Calculated properties

crystal, space group, functional, result
Ca₃Y₂TaN₆, "C2/m, No. 12", r2SCAN, intraband plasma frequency 2.21 eV; Fermi-surface rms average of v_F 2.12 ×10⁵ m/s; product of resistivity and mean free path 24.2 ×10⁻¹⁶ Ω m²; lowest free-carrier plasma energy 2.17 eV; largest principal value of ω_p 2.30 eV; ρλ product along the best axis 22.0 ×10⁻¹⁶ Ω m²
K₆O(AsO₄)Cl, "F4̄3m, No. 216", r2SCAN, CBM effective mass 0.50 mₑ